| crystal | space group | case | method | result |
|---|---|---|---|---|
| hexagonal AlMg14Zn | No. 187 | - | r2SCAN meta-GGA | elongation of the equilibrium shape 1; flatness of the equilibrium shape 1.09; mean surface energy of the equilibrium shape 0.68 J/m²; formation energy of a 5 nm particle 0.128 eV per atom; sphericity of the equilibrium shape 0.93; share of the equilibrium shape on {0001} 22.5 % |
| orthorhombic AlCdCuTe3 | No. 20 | Vac_{Te}^0 | r²SCAN+rVV10 | change of the net moment by a vacancy 0.00 μB |
| Co2VSi | Fm-3m | (331) surface | r2SCAN meta-GGA | surface energy 2.63 J/m2 |
| tetragonal AlCu2GaS4 | No. 82 | - | an optimally tuned hybrid (PBE-based) | tuned share of exact exchange at short range 25.5 %; spread of the Wannier function that it's tuned on 3.47 Å² |